{"compound": "elementary step CCHCHC(CC)CC* + * → CCHCHCCC* + C2* on Ru(10-11)", "method": "harmonic transition-state theory on RPBE//rev-vdW-DF2", "remark": "the barrier may be far too high, as the path may not begin at the reactant's lowest pose", "log10 of the forward rate coefficient in s⁻¹ at 200 °C": 2.8, "log10 of the forward rate coefficient in s⁻¹ at 300 °C": 4.7, "log10 of the forward rate coefficient in s⁻¹ at 400 °C": 6.1, "log10 of the reverse rate constant in s⁻¹ at 300 °C, per site at unit coverages": 0.3}